Relaxed structures from a DFT study of interstitial O near the interface of amorphous HfO2 on amorphous InGaZnO4

They can include metastable forms and reference structures, such as a clean host or a free molecule. Learned potentials proposed many of the starting structures, and made any amorphous part.

A periodic cell (Ga20Hf40In20O161Zn20), relaxed in HSE06:
261
Lattice="11 0 0 0 11 0 0 0 26.3517" pbc="T T T"
O 7.97 1.065 0.054
O 6.104 8.422 0.115
In 1.748 9.312 0.277
O 5.226 0.107 0.517
O 4.384 5.769 0.469
Ga 0.867 4.324 0.729
O 3.468 8.294 0.707
In 9.627 2.11 0.928
O 10.417 5.608 0.923
Zn 5.25 2.041 1.051
O 0.207 7.975 1.144
O 7.694 9.795 1.529
Zn 6.987 7.445 1.576
O 7.212 5.391 1.663
In 4.877 9.574 1.842
In 1.908 1.032 1.94
In 9.726 9.535 1.88
O 0.764 10.293 1.879
O 0.756 2.822 1.995
O 1.859 5.358 1.99
Zn 7.303 0.608 2.059
O 3.658 2.148 2.241
Ga 9.011 5.5 2.242
In 3.636 6.626 2.242
O 8.785 7.437 2.323
O 6.633 2.412 2.418
Ga 0.65 6.749 2.47
O 9.25 3.661 2.649
O 9.284 0.864 2.673
O 5.383 7.747 2.78
Zn 2.964 3.786 2.909
Zn 6.207 4.223 2.909
O 3.224 10.43 2.85
O 1.978 7.818 3.13
O 5.874 10.844 3.405
O 4.516 4.902 3.473
Ga 1.638 9.613 3.582
Zn 4.252 0.917 3.735
O 10.47 5.922 3.654
In 0.113 3.845 3.8
Zn 8.16 2.461 3.869
O 10.307 9.291 3.938
O 1.225 0.62 4.108
O 7.658 5.993 4.533
In 9.114 7.601 4.518
In 10.194 0.373 4.598
O 2 4.026 4.59
In 5.804 7.201 4.747
O 3.694 6.867 4.939
Ga 6.851 10.386 4.862
O 7.291 8.655 5.001
O 6.777 3.289 5.053
O 8.176 0.682 5.246
O 10.201 2.647 5.196
O 3.74 1.7 5.41
O 2.053 9.446 5.435
In 3.636 4.868 5.54
Ga 7.249 4.832 5.901
In 2.009 0.637 6.094
Zn 5.424 2.18 6.066
Ga 3.001 8.04 6.126
O 5.973 0.1 6.332
O 5.631 5.641 6.308
O 9.908 7.511 6.46
O 10.952 10.75 6.492
O 4.736 8.511 6.724
Zn 0.378 8.8 6.755
Ga 10.611 3.059 6.945
Ga 7.711 0.992 7.096
O 0.048 4.772 7.426
O 8.309 4.915 7.407
O 1.809 7.435 7.364
O 3.28 4.525 7.548
Ga 4.854 10.18 7.478
O 0.977 1.935 7.597
Ga 9.744 6.104 7.58
O 6.443 2.265 7.711
Zn 5.531 6.999 7.719
O 3.113 10.742 7.711
O 9.166 2.185 7.765
Zn 1.724 5.62 8.063
O 8.425 10.606 8.072
In 10.367 0.389 8.413
O 7.151 7.321 8.691
O 0.572 9.547 8.825
In 7.766 3.478 8.923
O 5.712 10.452 9.051
Zn 1.978 2.295 9.173
Ga 4.175 4.568 9.237
O 4.46 6.474 9.234
O 10.207 6.69 9.319
In 7.51 9.229 9.278
Ga 2.339 10.04 9.264
Zn 5.444 1.428 9.468
O 3.881 2.733 9.578
O 6.061 4.516 9.99
Ga 10.855 8.351 10.049
O 3.585 8.95 10.036
O 2.357 5.429 10.08
O 2.097 0.512 10.281
O 7.136 1.981 10.275
O 10.078 0.911 10.364
In 6.263 6.64 10.532
Ga 3.106 7.17 10.521
O 8.973 3.992 10.595
O 9.231 9.029 10.589
Ga 9.564 5.721 10.765
O 1.275 2.811 10.937
O 1.342 7.918 11.051
O 6.416 8.785 11.074
Ga 4.874 9.879 11.126
O 4.947 0.715 11.303
In 8.335 0.729 11.356
Zn 0.603 0.62 11.569
In 3.302 1.897 11.601
Ga 1.631 4.472 11.588
O 8.115 6.47 11.591
Zn 6.735 3.37 11.683
O 4.482 6.765 11.84
O 10.943 5.272 11.893
O 3.361 3.964 12.212
In 9.847 3.291 12.463
In 8.556 8.479 12.533
O 0.205 9.937 12.536
O 4.239 9.492 12.835
O 7.913 2.216 12.859
Ga 4.378 5.283 12.872
Ga 1.008 8.332 12.94
O 7.893 10.508 12.915
O 10.653 1.54 13.144
O 6.112 4.556 13.122
O 2.467 1.067 13.303
O 1.972 6.715 13.396
O 10.337 7.516 13.39
O 0.957 3.911 13.613
Zn 7.648 5.824 13.602
Zn 5.553 8.399 13.57
O 7.218 7.652 13.845
O 9.226 4.686 13.946
Zn 10.28 10.695 13.977
Hf 0.19 5.763 14.135
Zn 3.208 10.421 14.145
Hf 7.303 0.908 14.509
Hf 1.246 2.12 14.507
O 4.215 5.525 14.705
O 1.839 8.904 14.694
O 5.53 2.146 14.794
Hf 2.993 7.217 15.215
Hf 5.532 4.107 15.304
O 8.868 10.835 15.287
O 4.747 8.234 15.374
O 0.556 0.348 15.512
O 8.177 2.28 15.728
O 1.641 5.79 15.735
O 6.038 10.802 15.703
O 2.665 2.502 15.873
O 10.734 2.803 15.874
O 7.126 5.122 15.906
Hf 9.064 4.155 16.037
O 10.217 5.845 15.959
O 3.262 10.797 16.065
Hf 9.821 1.096 16.546
Hf 4.586 1.271 16.493
Hf 1.377 9.785 16.731
Hf 5.932 9.004 16.824
O 7.658 8.054 16.882
O 4.875 3.505 17.008
O 2.447 7.888 17.105
O 10.851 8.231 17.073
Hf 0.644 6.396 17.391
Hf 1.977 3.098 17.677
O 10.527 10.581 17.759
O 0.413 4.329 17.88
O 8.68 4.644 17.896
O 5.278 7.325 17.878
O 5.938 1.308 18.015
Hf 7.044 6.13 17.955
Hf 9.155 8.759 18.134
O 3.52 1.898 18.335
O 9.385 1.952 18.302
O 2.296 10.151 18.417
O 2.558 5.788 18.535
O 8.026 10.382 18.492
O 5.157 9.795 18.565
O 1.055 1.794 18.752
O 6.136 4.839 19.035
Hf 3.629 8.346 19.027
Hf 5.286 3.016 19.082
O 2.812 4.482 19.117
O 8.262 7.17 19.193
Hf 10.005 3.714 19.285
O 10.682 6.148 19.338
Hf 9.85 0.368 19.641
Hf 6.434 0.176 19.749
Hf 2.675 0.655 19.781
O 1.714 7.819 19.772
O 10.09 9.097 19.945
O 6.958 2.303 20.1
O 4.668 1.192 20.439
Hf 1.468 5.792 20.369
O 8.731 4.645 20.558
O 4.315 7.363 20.647
O 3.182 9.808 20.647
O 0.697 0.128 20.72
O 9.914 2.11 20.709
O 0.486 4.059 20.788
O 8.245 0.085 20.884
Hf 9.314 6.56 20.936
O 4.842 3.782 20.991
Hf 0.842 9.086 21.101
O 2.429 2.086 21.345
O 6.084 9.868 21.479
Hf 7.335 3.552 21.613
O 0.205 7.01 21.76
Hf 0.525 2.225 21.851
Hf 4.62 5.718 21.87
O 8.023 7.81 21.851
O 2.517 5.853 22.068
O 6.585 5.361 22.192
Hf 4.272 9.231 22.313
Hf 4.22 2.273 22.369
Hf 8.011 9.741 22.366
O 2.163 8.652 22.648
O 10.166 9.509 22.608
O 4.111 0.198 22.888
O 6.21 2.388 22.947
O 9.027 5.706 22.901
O 8.691 2.963 23.072
O 5.104 7.399 23.15
O 4.13 4.251 23.306
O 0.702 0.793 23.474
O 0.44 3.342 23.541
Hf 1.54 6.955 23.498
Hf 7.325 6.757 23.587
O 8.611 0.148 23.976
O 7.329 8.784 24.105
Hf 9.737 4.36 24.25
O 3.303 2.062 24.343
Hf 10.48 10.402 24.385
Hf 7.475 1.928 24.49
O 6.19 0.31 24.62
O 0.115 5.991 24.628
O 4.023 9.273 24.559
O 2.984 6.355 24.726
Hf 4.188 0.234 24.94
O 5.924 5.853 24.89
O 0.664 8.608 24.921
Hf 1.252 2.041 25.024
Hf 4.009 4.368 25.277
O 8.492 6.396 25.306
Hf 4.613 7.426 25.368
O 8.26 3.591 25.468
Hf 7.34 10.02 25.803
O 10.863 0.783 25.936
O 5.542 3.147 25.855
O 10.745 3.327 25.933
Hf 10.177 7.251 25.879
O 9.356 9.258 25.895
O 2.272 3.673 26.048
O 2.428 0.355 26.169
Zn 6.893 4.766 26.207

A periodic cell (Ga20Hf40In20O161Zn20, charge -1, net moment 1 μB), relaxed in HSE06:
261
Lattice="11 0 0 0 11 0 0 0 26.3517" pbc="T T T"
O 7.988 1.016 0.072
O 6.119 8.409 0.111
In 1.765 9.293 0.266
O 5.216 0.11 0.537
O 4.415 5.752 0.458
Ga 0.91 4.314 0.723
O 3.488 8.279 0.7
In 9.624 2.127 0.899
O 10.451 5.597 0.921
Zn 5.258 2.043 1.045
O 0.227 7.96 1.135
O 7.71 9.765 1.535
Zn 7.003 7.439 1.575
O 7.23 5.385 1.659
In 4.886 9.562 1.84
In 1.919 1.023 1.924
In 9.745 9.52 1.866
O 0.776 10.28 1.87
Zn 7.314 0.592 2.047
O 0.786 2.824 1.999
O 1.887 5.353 1.988
O 3.668 2.142 2.24
Ga 9.034 5.491 2.225
In 3.656 6.614 2.219
O 8.802 7.421 2.326
O 6.641 2.406 2.417
Ga 0.667 6.737 2.466
O 9.264 3.655 2.637
O 9.291 0.873 2.664
O 5.396 7.737 2.779
O 3.232 10.422 2.849
Zn 2.978 3.776 2.919
Zn 6.215 4.222 2.897
O 1.992 7.811 3.125
O 5.884 10.835 3.4
O 4.527 4.901 3.477
Ga 1.645 9.606 3.575
Zn 4.261 0.909 3.728
O 10.487 5.912 3.651
In 0.123 3.835 3.794
Zn 8.164 2.456 3.855
O 10.313 9.285 3.93
O 1.227 0.618 4.097
O 7.66 5.989 4.545
In 9.119 7.593 4.512
In 10.194 0.37 4.58
O 2.007 4.024 4.594
In 5.809 7.194 4.748
O 3.7 6.872 4.948
Ga 6.853 10.382 4.864
O 7.294 8.651 5
O 6.784 3.283 5.053
O 8.175 0.681 5.241
O 10.202 2.648 5.192
O 3.741 1.695 5.401
O 2.053 9.446 5.429
In 3.633 4.876 5.549
Ga 7.246 4.825 5.908
In 2.004 0.639 6.085
Zn 5.421 2.183 6.062
Ga 3.001 8.046 6.13
O 5.965 0.102 6.328
O 5.628 5.638 6.315
O 9.905 7.506 6.456
O 10.947 10.75 6.476
O 4.731 8.521 6.734
Zn 0.372 8.799 6.75
Ga 10.606 3.063 6.942
Ga 7.702 1.002 7.089
O 0.04 4.776 7.427
O 8.298 4.917 7.419
O 1.801 7.437 7.356
Ga 4.844 10.192 7.483
O 0.973 1.937 7.586
O 3.269 4.539 7.555
Ga 9.734 6.106 7.585
O 6.436 2.273 7.71
Zn 5.521 7.001 7.725
O 3.098 10.745 7.707
O 9.156 2.192 7.758
O 8.408 10.601 8.048
Zn 1.712 5.63 8.08
In 10.35 0.384 8.393
O 7.135 7.338 8.696
O 0.552 9.547 8.81
In 7.757 3.481 8.939
O 5.698 10.477 9.054
Zn 1.973 2.306 9.165
O 4.446 6.485 9.243
Ga 4.156 4.582 9.255
O 10.183 6.692 9.322
In 7.492 9.249 9.286
Ga 2.316 10.045 9.262
Zn 5.428 1.451 9.484
O 3.87 2.748 9.577
O 6.046 4.53 10.003
Ga 10.83 8.359 10.045
O 3.573 8.96 10.021
O 2.338 5.448 10.088
O 2.079 0.521 10.273
O 10.052 0.912 10.331
O 7.118 1.999 10.292
In 6.246 6.655 10.539
Ga 3.088 7.185 10.534
O 8.943 3.999 10.624
O 9.208 9.036 10.583
Ga 9.528 5.732 10.776
O 1.282 2.836 10.92
O 1.326 7.945 11.031
O 6.383 8.8 11.072
Ga 4.848 9.906 11.117
O 4.909 0.739 11.306
In 8.339 0.769 11.379
Zn 0.579 0.647 11.542
In 3.267 1.925 11.618
Ga 1.604 4.492 11.612
O 8.087 6.493 11.599
Zn 6.722 3.408 11.706
O 10.915 5.302 11.893
O 4.469 6.785 11.855
O 3.347 3.994 12.208
In 9.822 3.314 12.526
In 8.527 8.509 12.538
O 0.187 9.954 12.51
O 4.193 9.515 12.815
O 7.873 2.238 12.889
Ga 4.353 5.304 12.898
Ga 0.99 8.355 12.927
O 7.842 10.527 12.896
O 10.65 1.542 13.08
O 6.082 4.581 13.16
O 2.466 1.136 13.351
O 1.945 6.739 13.361
O 10.306 7.554 13.378
Zn 5.511 8.399 13.519
O 0.924 3.935 13.605
Zn 7.613 5.848 13.653
O 7.186 7.68 13.848
O 9.175 4.705 13.959
Zn 10.275 10.741 13.955
Hf 0.134 5.8 14.122
Zn 3.171 10.453 14.127
Hf 7.236 0.942 14.529
Hf 1.226 2.164 14.582
O 4.166 5.542 14.727
O 1.816 8.934 14.671
O 5.444 2.193 14.835
Hf 2.959 7.262 15.211
O 8.813 10.835 15.247
O 4.744 8.24 15.332
Hf 5.48 4.142 15.365
O 0.515 0.351 15.502
O 10.521 2.723 15.642
O 1.55 5.882 15.684
O 5.984 10.82 15.706
O 8.045 2.269 15.802
O 10.11 5.88 15.93
O 2.507 2.646 16.012
O 7.093 5.129 15.951
O 3.202 10.848 16.045
Hf 9.064 4.136 16.092
Hf 9.754 1.068 16.521
Hf 4.526 1.288 16.523
Hf 1.372 9.799 16.738
Hf 5.931 8.992 16.782
O 7.664 8.059 16.891
O 4.744 3.59 17.069
O 2.536 7.99 17.083
O 10.874 8.216 17.107
Hf 0.54 6.303 17.384
O 0.21 4.147 17.613
O 10.553 10.601 17.756
Hf 2.128 3.393 17.883
O 8.62 4.625 17.945
O 5.277 7.345 17.868
O 5.926 1.365 18.003
Hf 7.053 6.124 17.982
Hf 9.172 8.764 18.128
O 3.498 1.841 18.292
O 9.431 1.935 18.297
O 2.233 5.498 18.321
O 2.256 10.2 18.439
O 5.165 9.836 18.509
O 8.055 10.411 18.471
O 1.136 2.086 19.026
Hf 3.647 8.396 18.986
Hf 5.253 3.033 19.117
O 6.099 4.876 19.085
O 8.323 7.159 19.186
Hf 10.042 3.682 19.278
O 10.711 6.012 19.326
Hf 6.447 0.201 19.717
Hf 9.852 0.365 19.651
O 3.178 4.219 19.668
O 1.769 7.755 19.731
Hf 2.66 0.716 19.786
O 10.131 9.095 19.922
O 6.991 2.269 20.065
Hf 1.582 5.732 20.315
O 4.669 1.206 20.428
O 8.746 4.608 20.58
O 4.342 7.355 20.592
O 3.178 9.806 20.637
O 0.702 0.128 20.711
O 9.897 2.101 20.733
O 0.513 4.079 20.803
O 8.252 0.062 20.876
Hf 9.366 6.505 20.939
Hf 0.9 9.059 21.046
O 5.116 3.697 21.117
O 2.485 2.06 21.444
O 6.097 9.85 21.449
Hf 7.314 3.518 21.6
O 0.253 7.009 21.722
Hf 0.556 2.226 21.811
Hf 4.669 5.699 21.799
O 8.067 7.786 21.833
O 2.583 5.858 22.059
O 6.637 5.374 22.197
Hf 4.292 9.209 22.286
Hf 8.03 9.713 22.347
Hf 4.278 2.233 22.409
O 2.184 8.645 22.631
O 10.182 9.502 22.591
O 4.155 0.168 22.899
O 9.089 5.712 22.911
O 6.266 2.305 22.98
O 8.69 2.982 23.115
O 5.11 7.365 23.111
O 4.158 4.238 23.288
O 0.731 0.779 23.461
O 0.455 3.32 23.527
Hf 1.574 6.935 23.46
Hf 7.369 6.734 23.572
O 8.632 0.125 23.975
O 7.35 8.756 24.093
Hf 9.764 4.34 24.26
O 3.361 2.042 24.377
Hf 10.515 10.389 24.355
Hf 7.516 1.896 24.511
O 6.218 0.27 24.649
O 0.162 5.976 24.619
O 4.043 9.241 24.55
O 3.007 6.337 24.723
O 5.966 5.846 24.884
O 0.689 8.601 24.909
Hf 4.216 0.196 24.951
Hf 1.276 2.028 25.005
Hf 4.039 4.35 25.255
O 8.535 6.344 25.306
Hf 4.638 7.4 25.345
O 8.327 3.533 25.547
Hf 7.376 9.982 25.798
O 10.873 0.788 25.918
O 5.585 3.146 25.855
O 10.799 3.323 25.927
Hf 10.215 7.232 25.86
O 9.383 9.232 25.886
O 2.311 3.657 26.044
O 2.438 0.327 26.163
Zn 6.931 4.747 26.197

A periodic cell (Ga20Hf40In20O161Zn20, charge -1, net moment 1 μB), relaxed in HSE06:
261
Lattice="11 0 0 0 11 0 0 0 26.3517" pbc="T T T"
O 7.904 1.045 0.076
O 6.061 8.443 0.111
In 1.719 9.328 0.244
O 5.155 0.129 0.526
O 4.371 5.761 0.452
Ga 0.884 4.349 0.712
O 3.432 8.303 0.699
In 9.544 2.182 0.871
O 10.421 5.638 0.919
Zn 5.222 2.067 1.002
O 0.187 7.995 1.117
O 7.677 9.785 1.537
Zn 6.969 7.482 1.571
O 7.195 5.424 1.653
In 4.84 9.579 1.829
In 1.885 1.048 1.92
In 9.71 9.542 1.863
O 0.738 10.308 1.867
O 0.772 2.857 1.993
O 1.852 5.377 1.987
Zn 7.271 0.611 2.05
O 3.643 2.164 2.222
Ga 8.999 5.524 2.221
In 3.622 6.631 2.203
O 8.77 7.448 2.328
O 6.597 2.436 2.387
Ga 0.629 6.765 2.446
O 9.237 3.69 2.624
O 9.241 0.93 2.673
Zn 6.173 4.244 2.848
O 5.356 7.755 2.78
O 3.202 10.448 2.847
Zn 2.943 3.797 2.898
O 1.956 7.829 3.12
O 5.861 10.853 3.398
O 4.505 4.906 3.473
O 10.461 5.937 3.648
Ga 1.623 9.622 3.57
Zn 4.242 0.942 3.71
Zn 8.142 2.471 3.818
In 0.098 3.858 3.784
O 10.278 9.305 3.929
O 1.211 0.617 4.105
O 7.647 5.981 4.535
In 9.098 7.601 4.515
In 10.18 0.386 4.585
O 1.986 4.021 4.589
In 5.783 7.172 4.735
Ga 6.837 10.37 4.848
O 3.672 6.847 4.947
O 7.265 8.637 4.996
O 6.798 3.247 5.068
O 10.202 2.652 5.188
O 8.173 0.645 5.252
O 3.738 1.697 5.407
O 2.041 9.433 5.429
In 3.622 4.847 5.545
Ga 7.247 4.807 5.893
In 2.008 0.62 6.084
Zn 5.434 2.15 6.063
Ga 2.986 8.026 6.127
O 5.964 0.077 6.327
O 5.624 5.611 6.305
O 9.896 7.501 6.462
O 10.945 10.747 6.491
O 4.728 8.476 6.729
Zn 0.364 8.795 6.749
Ga 10.62 3.049 6.936
Ga 7.726 0.968 7.087
O 0.051 4.761 7.43
O 8.31 4.893 7.403
O 1.798 7.426 7.372
Ga 4.856 10.147 7.47
O 0.986 1.923 7.59
O 3.275 4.517 7.561
Ga 9.741 6.089 7.581
O 6.457 2.228 7.717
Zn 5.53 6.964 7.724
O 3.114 10.71 7.698
O 9.18 2.167 7.762
Zn 1.724 5.612 8.086
O 8.434 10.591 8.083
In 10.375 0.379 8.423
O 7.159 7.285 8.691
O 0.569 9.527 8.825
In 7.78 3.453 8.925
O 5.724 10.406 9.039
Zn 2.005 2.269 9.153
Ga 2.346 9.994 9.248
Ga 4.18 4.538 9.253
O 4.484 6.438 9.256
O 10.216 6.663 9.323
In 7.53 9.193 9.267
Zn 5.486 1.391 9.449
O 3.913 2.689 9.541
O 6.081 4.482 9.991
O 3.601 8.903 10.006
O 2.376 5.395 10.104
Ga 10.866 8.323 10.054
O 2.121 0.471 10.261
O 7.157 1.961 10.291
O 10.076 0.902 10.379
In 6.298 6.596 10.547
Ga 3.129 7.133 10.542
O 8.978 3.96 10.606
O 9.244 9.011 10.588
Ga 9.586 5.687 10.777
O 1.335 2.764 10.932
O 1.36 7.893 11.048
O 6.45 8.766 11.075
Ga 4.889 9.838 11.095
O 4.997 0.667 11.284
In 8.323 0.686 11.37
Zn 0.625 0.603 11.547
In 3.354 1.853 11.555
Ga 1.672 4.416 11.635
O 8.142 6.437 11.603
Zn 6.766 3.369 11.701
O 10.964 5.215 11.889
O 4.516 6.727 11.863
O 3.453 3.917 12.157
In 9.848 3.249 12.475
In 8.552 8.447 12.53
O 0.253 9.933 12.535
O 4.222 9.416 12.776
O 7.917 2.175 12.887
Ga 4.434 5.223 12.89
Ga 1.021 8.309 12.937
O 8.03 10.502 12.984
O 6.16 4.54 13.146
O 10.743 1.551 13.163
O 2.601 1.011 13.285
O 10.35 7.488 13.349
O 1.976 6.685 13.406
Zn 5.506 8.27 13.504
O 1.103 3.903 13.575
Zn 7.731 5.796 13.749
O 7.209 7.633 13.831
O 9.353 4.601 13.986
Zn 10.282 10.705 13.951
Hf 0.178 5.73 14.121
Zn 3.236 10.32 14.122
Hf 1.4 2.105 14.446
Hf 7.398 0.962 14.611
O 4.224 5.513 14.713
O 1.825 8.851 14.699
O 5.63 2.262 15.056
Hf 2.952 7.146 15.245
O 4.699 8.198 15.322
Hf 5.635 4.237 15.414
O 8.941 10.873 15.354
O 0.645 0.303 15.471
O 8.408 2.339 15.712
O 7.321 5.18 15.697
O 6.061 10.818 15.683
O 2.843 2.611 15.813
O 1.569 5.71 15.758
O 0.078 2.765 15.926
O 10.134 5.987 15.911
O 3.298 10.74 16.023
Hf 9.163 4.234 16.223
Hf 4.501 1.248 16.498
Hf 9.978 1.132 16.557
Hf 1.323 9.73 16.704
Hf 5.861 9.017 16.761
O 7.541 8.035 16.928
O 2.412 7.872 17.104
O 10.807 8.247 17.116
O 5.347 4.28 17.333
Hf 0.532 6.371 17.433
Hf 1.724 3.305 17.459
O 10.832 4.295 17.654
O 10.531 10.597 17.768
O 5.127 7.404 17.912
O 5.83 1.488 17.982
O 8.308 4.59 17.994
Hf 9.062 8.746 18.133
O 3.458 2.244 18.213
Hf 6.807 6.098 18.154
O 9.363 1.946 18.29
O 2.274 10.239 18.345
O 2.034 5.172 18.351
O 5.117 9.931 18.46
O 7.986 10.401 18.5
O 1.042 1.949 18.673
Hf 3.594 8.487 18.994
Hf 5.175 3.198 19.133
O 8.207 7.171 19.201
Hf 9.819 3.728 19.358
O 10.634 6.091 19.354
Hf 9.768 0.366 19.633
Hf 6.374 0.288 19.693
Hf 2.595 0.812 19.669
O 5.994 5.261 19.693
O 1.744 7.723 19.685
O 10.062 9.075 19.921
O 6.926 2.399 20.011
O 3.41 4.649 19.968
O 4.568 1.249 20.323
Hf 1.523 5.692 20.343
O 0.642 0.168 20.635
O 3.045 9.899 20.595
O 9.834 2.11 20.731
O 0.456 4.023 20.723
O 8.663 4.69 20.665
O 4.33 7.615 20.659
O 8.168 0.142 20.866
Hf 9.301 6.617 20.959
Hf 0.877 9.087 21.002
O 5.035 3.631 21.153
O 2.381 2.091 21.339
O 6.02 9.958 21.425
Hf 7.19 3.575 21.641
Hf 4.647 5.723 21.585
O 0.207 7.057 21.731
Hf 0.472 2.21 21.836
O 7.954 7.856 21.829
O 2.564 5.98 22.05
Hf 4.228 9.213 22.241
O 6.519 5.362 22.317
Hf 7.932 9.791 22.348
Hf 4.16 2.236 22.405
O 2.115 8.712 22.603
O 10.091 9.578 22.566
O 4.068 0.194 22.878
O 9.023 5.805 22.925
O 6.169 2.285 22.956
O 8.566 3.063 23.147
O 5.076 7.437 23.116
O 4.064 4.264 23.234
O 0.679 0.806 23.455
O 0.359 3.349 23.51
Hf 1.532 6.996 23.455
Hf 7.275 6.789 23.576
O 8.554 0.189 23.98
O 7.298 8.814 24.099
Hf 9.685 4.4 24.269
Hf 10.43 10.426 24.343
O 3.275 2.068 24.353
Hf 7.39 1.957 24.54
O 6.139 0.289 24.639
O 0.108 6.018 24.604
O 3.938 9.27 24.555
O 2.946 6.368 24.731
Hf 4.14 0.214 24.928
O 5.896 5.878 24.894
O 0.628 8.646 24.89
Hf 1.207 2.07 25.009
Hf 4.001 4.386 25.19
O 8.472 6.365 25.322
Hf 4.572 7.435 25.328
O 8.291 3.559 25.597
O 5.566 3.136 25.773
Hf 10.162 7.267 25.848
Hf 7.313 10.022 25.798
O 10.793 0.838 25.904
O 10.757 3.377 25.922
O 9.327 9.265 25.876
O 2.272 3.694 26.013
O 2.369 0.374 26.156
Zn 6.891 4.806 26.189
